Computed values

With PET-MAD-S 1.6 (machine-learned potential), we obtain for SrTaNb₂C₆ (Cm) (-1.2% biaxial strain in the (010) plane) a mean atomic volume of 12.4 Å³/atom.